Calculated properties

| Formula | Symmetry | System | Functional | Remark | Result |
|---|---|---|---|---|---|
| β-Si3N4(0001) with 6.0 × 10^14 cm⁻² NH2 and 6.0 × 10^14 cm⁻² NH | - | etch step (*N)2SiF2 + HF(g) + H2O(g) → (*N)SiF3 + *NH + H2O(g) (HF breaking the Si-N back bond, with H2O as the proton's relay; once the site has reacted with 1 HF; the site also has a dative bond to *NH2), 1.50 nm² cell | HSE06-D3(BJ)//r²SCAN+rVV10 | not checked against measurements | reaction energy (from the separated reactants to the separated products) -0.54 eV; reaction energy (from the separated reactants to the adsorbed products, before desorption) -0.94 eV |
| surface reaction SiCl* + H* → HCl* + Si* on the Rh(211) surface | - | - | harmonic transition-state theory on RPBE//rev-vdW-DF2 | a lower path, on which other bonds change too, may exist; the path's real top is probably higher; probably too high; only an estimate, as no saddle converged; a reactant or product has no intact minimum | log10 of the forward rate constant in s⁻¹ (200 °C, per site at unit coverages) -11.8; log10 of the forward rate constant in s⁻¹ (300 °C, per site at unit coverages) -7.2; log10 of the forward rate constant in s⁻¹ (400 °C, per site at unit coverages) -3.9 |
| an SnS-type monolayer of Ge2STe (Ge and S above, Ge and Te below) | - | in a form with the polar displacement turned along the zigzag axis, on the polar form's lattice | LDA | not checked against measurements; the gap closes away from the polar form, so it's sensitive to the k-mesh | energy relative to the polar form 92.03 meV per 4-atom cell |
| bare monoclinic HfO2(001) | - | Al atom (in AlCl2; bonded to 2 Cl, and to 2 O of the surface) of reacted AlCl3 (split into AlCl2 (on Hf and O) and Cl (on Hf)), coverage 0.95 per nm² | r²SCAN+rVV10 | the surface is metastable, as it has a lower form; other products may be lower | shortest bond length Al-Cl 2.08 Å; longest bond length Al-Cl 2.23 Å; shortest bond length Al-O (to the surface) 1.71 Å; longest bond length Al-O (to the surface) 1.79 Å; height above the adsorbate-free surface's top heavy atom 1.4 Å |
| wurtzite InN | P63mc | C on N's site, neutral, 1 unpaired electron, averaged over directions | HSE06 (partly with r²SCAN force constants) + T-matrix and Boltzmann transport | the same calculation in r2SCAN missed its lab check; leaves out scattering by the defect's spin or reorientation; rough, as its electronic state depends on the k-points | lattice thermal conductivity at 300 K (1e17 defects/cm³) 132 W/(m K); lattice thermal conductivity at 300 K (1e18 defects/cm³) 128 W/(m K); lattice thermal conductivity at 300 K (1e19 defects/cm³) 103 W/(m K); lattice thermal conductivity at 300 K (1e20 defects/cm³) 48.8 W/(m K); lattice thermal conductivity at 300 K (1e21 defects/cm³) 13.1 W/(m K) |
| hydroxylated rutile SnO2(110) with terminal OH at 4.7 nm⁻² and bridging OH at 4.7 nm⁻² | - | reaction O-Sn(NMe2)3* + O3 → O-Sn(NMe2)2(NMeCH2-OOOH)* (oxidant's insertion; following O-H* + Sn(NMe2)4 → O-Sn(NMe2)3* + HNMe2; the grafted Sn is bonded to one O and one OH of the surface), 1.29 nm² cell | r²SCAN+rVV10 | sensitive to the slab's thickness; the starting surface has a lower form | length of the new C-O bond in the product 1.48 Å; length of the new H-O bond in the product 1.00 Å |
| bixbyite In2O3 | Ia-3 | Al on In's site next to N on O's site, charge +2, C1 symmetry, atom: the defect's N, with 1 O, 1 Al and 1 In as neighbours | r²SCAN | - | on-site force constant (stiffest axis, with all other atoms held) 30.1 eV/Å²; on-site force constant (middle axis, with all other atoms held) 15.8 eV/Å²; on-site force constant (softest axis, with all other atoms held) 4.24 eV/Å² |
| Ge(100)-(2×1), with one H on each dimer atom | - | band of the symmetric C-H stretch of CH3 bonded to C (one mode per cell) at the reacting site after the step Ge-H* + Hf(NEtMe)4 → Ge-NEtMe* + HfH(NEtMe)3, 1.3 nm² cell | PBEsol | not checked against measurements; the product may have lower forms; rough, from few k-points | infrared intensity (per cell, summed over both in-plane directions) 8.5 km/mol |
| bare Pd(111) | - | surface Pd atom (bonded to H and 9 Pd, and to Si of the adsorbate; 0.1 Å above the adsorbate-free surface's top heavy atom; one of 4 alike) beside reacted Si2H6 (split into 2 × SiH (on Pd) and 4 × H (on Pd)), coverage 0.95 per nm² | r²SCAN ΔSCF on r²SCAN+rVV10 geometries | its lab check passed, but had no case like this; other products may be lower | core-level Pd 3d5/2 binding energy (from the Fermi level, calibrated to one measured line) 336.14 eV; core-level Pd 3d5/2 binding-energy shift (relative to the substrate's own line) 1.06 eV; initial-state part of the Pd 3d5/2 shift (relative to the substrate's own line) 0.41 eV; final-state (screening) part of the Pd 3d5/2 shift (relative to the substrate's own line) 0.65 eV |
| tantalum nitride | P-62m, No. 189 | calcium diffusing by the vacancy mechanism, on Ta's site, paired with a vacancy of Ta | PBEsol on r²SCAN geometries | not checked against measurements; may not be converged with the cell's size | solute-vacancy binding energy (positive if they attract) -0.45 eV |
| ordered Hf0.5Zr0.5O2 | Pc, No. 7 | nitrogen-on-oxygen substitution paired with a nitrogen-on-oxygen substitution, polar orthorhombic phase, Hf and Zr in alternate (001) planes, charge -1, spin 1/2, on the O site with 2 Hf and 1 Zr at a mean 2.11 Å and the O site with 2 Hf and 2 Zr at a mean 2.19 Å, about C1 symmetry, nucleus: O with 2 Zr at 2.14 to 2.26 Å and 2 Hf at 2.15 to 2.25 Å, 2.79 Å from the atom with the most spin | HSE06 | this charge is never the stable one | isotropic ¹⁷O hyperfine coupling a -11.2 MHz; axial ¹⁷O hyperfine coupling b (A∥ = a + 2b) -4.20 MHz; quadrupole coupling eQVzz/h of ¹⁷O -1.52 MHz; field-gradient asymmetry η 0.27; net spin on the atom (in its Voronoi cell) 0.025 electrons; net s spin on the atom (in its PAW sphere) 0.001 electrons |
| near-interface V_Ga at Al2SiO5/GaN(0001) | - | 0.8 Å into the GaN from interface 1, the Ga face, (0001), of GaN against Al2SiO5, at a site bonded to 3 N + 1 O | r²SCAN | one site in one model; a metastable level in HSE06; a broken-symmetry spin state; the same calculation in HSE06 missed its lab check | transition level above valence band of GaN (+1/0) 0.51 eV; transition level above valence band of GaN (0/-1) 0.72 eV |
| a 6-atom Ti cluster on bare rutile TiO2(110) | - | lowest form found, unreacted with the surface | PBEsol | the same calculation in r2SCAN+rVV10 missed its lab check; the intact adatom is only metastable; a larger cell may hold a lower, longer shape; rests on an intact structure that is metastable against reacting with the surface; a cluster reacted with the surface in this method; depends on the slab's thickness; the flat form isn't level | binding energy per atom against isolated adatoms (positive if bound) -0.63 eV |
| amorphous InGaZnO4 (cooled at 270 K/ps) | - | O atom (neighbours Ga at 1.84 Å (which has 4 O), Zn at 1.99 Å (4 O), Zn at 2.04 Å (4 O); 1.84 Å from the defect) at an O vacancy with one H 4.0 Å away (charge +1; as H on metal; the missing O was bonded to 1 In and 2 Zn; the metals nearest to the vacant site are Zn at 1.8 Å, In at 2.2 Å, Zn at 2.3 Å, In at 2.8 Å and Ga at 3.1 Å) | HSE06 on r²SCAN geometries | such values missed their lab check; a learned potential made the glass; includes a lasting rearrangement of the glass; the sign means little, as η is near 1 | quadrupole coupling C_Q of ¹⁷O 2.75 MHz; field-gradient asymmetry η 0.92 |
| wurtzite-structured ZnO(10-10) with no adsorbates | - | reaction SiH2(NEt2)2 → SiH2(NEt2)* + NEt2* (dissociative adsorption), 1.34 nm² cell | r²SCAN+rVV10 | - | length of the new Si-O bond in the product 1.63 Å; length of the new N-Zn bond in the product 1.93 Å |
| bare, unpassivated (001) surface of the C54 polymorph of TiSi2 | - | Cl atom (in Cl3W; bonded to W, and to Ti of the surface; one of 2 alike) of reacted WCl6 (split into Cl3W (on Si and Ti) and 3 × Cl (on Ti)), coverage 0.64 per nm² | RPBE ΔSCF on r²SCAN+rVV10 geometries | not checked against measurements; the thin slab distorts; the surface is metastable, as it has a lower form; other products may be lower | core-level Cl 2p3/2 binding-energy shift (relative to Cl bonded to W in gaseous WCl6, after adding the adsorbate-free surface's work function) -2.83 eV |
| tantalum hemicarbide | P-3m1, No. 164 | Sc in solid solution, rich limits set by the pure elements or spontaneous vacancies, ignoring other compounds | PBEsol on r²SCAN geometries | the same calculation in r2SCAN missed its lab check | equilibrium activation energy of diffusion by Ta vacancies, from its most stable site (Ta-rich) 8.75 eV; equilibrium activation energy of diffusion by Ta vacancies, from its most stable site (C-rich) 7.75 eV |
| Cl on N's site beside Cl on N's site in free-standing monolayer h-BN | - | - | rev-vdW-DF2 | a lower bound, as the guest's own compounds aren't counted; not checked against measurements | formation energy when neutral (B-rich, with Cl from Cl2 gas) 2.36 eV; formation energy when neutral (N-rich, with Cl from Cl2 gas) 7.46 eV |
| gallium zinc oxide (amorphous, 1 Ga per 5 Zn) | - | O atom (bonded to 4 Zn; 2.59 Å from the defect) at an O vacancy holding one H (charge -1; as H on metal; the missing O was bonded to 2 Ga and 1 Zn; nearest metals Ga at 1.4 Å, Ga at 1.6 Å, Zn at 1.7 Å, Zn at 3.2 Å and Zn at 3.3 Å) | HSE06 on r²SCAN geometries | such values missed their lab check; a learned potential made the glass; it may ionize in a larger cell; metals trap two of the electrons, and in HSE06 such forms are almost never as stable as charge +1 | quadrupole coupling C_Q of ¹⁷O -2.23 MHz |
| hexagonal gallium nitride | - | sulfur-on-nitrogen substitution paired with a zinc-on-gallium substitution, charge 0, Cs symmetry, local vibrational mode: the highest of 3, mainly a stretch of Ga-S, in a phonon gap | PBEsol at r²SCAN's lattice | its lab check passed, but had no case like this | harmonic wavenumber 403 cm-1 |
| alpha-cristobalite SiO2 (101) surface, single silanol coverage 4.9 /nm² | - | reaction O-Sb(OEt)2* + Te(SiMe3)2 → O-Sb(OEt)(Te(SiMe3))* + SiMe3(OEt) (ligand swap with a co-reactant; following O-H* + Sb(OEt)3 → O-Sb(OEt)2* + EtOH; the grafted Sb is bonded to one O of the surface), 1.63 nm² cell | rev-vdW-DF2//r²SCAN+rVV10 | not checked against measurements | adsorption energy before reaction (negative if bound) -0.74 eV; reaction energy (from the separated reactants to the separated products) -0.84 eV; reaction energy (from the separated reactants to the adsorbed products, before desorption) -0.66 eV |
| monoclinic ZrO2 | P21/c | Ta on Zr's site next to Y on Zr's site, charge +1, spin 1/2, about C1 symmetry, nucleus: O with 1 Ta at 1.91 Å, 1 Zr at 2.22 Å and 1 Y at 2.23 Å, 2.86 Å from the atom with the most spin | PBEsol on HSE06 geometries | - | isotropic ¹⁷O hyperfine coupling a -3.76 MHz; axial ¹⁷O hyperfine coupling b (A∥ = a + 2b) -7.37 MHz; quadrupole coupling eQVzz/h of ¹⁷O 0.67 MHz; net spin on the atom (in its Voronoi cell) 0.047 electrons |
| Zn3 cluster on Ti(0001) | - | lowest form found, unreacted with the surface | RPBE | the same calculation in r2SCAN+rVV10 missed its lab check; the slab's magnetism may be an artefact | binding energy per atom against isolated adatoms (positive if bound) 0.05 eV; energy to detach one atom as an isolated adatom 0.09 eV; energy per atom relative to the bulk metal -0.49 eV; binding energy per atom against free atoms (positive if bound) 1.23 eV |
| ruthenium | P6_3/mmc, No. 194 | decohesion at a (0001) layer of cobalt atoms substituting for ruthenium, 3.95 Co per nm² or 1 per 4 primitive cells of the plane, neutral cell, cut between atomic planes 2.13 Å apart, with Co on the relaxed surface after cleaving | r²SCAN | - | Bader charge of Co 0.20 e; shortest Co-Ru distance 2.544 Å; height of Co above the outermost host atom -0.02 Å; magnetic moment of Co 1.90 μB |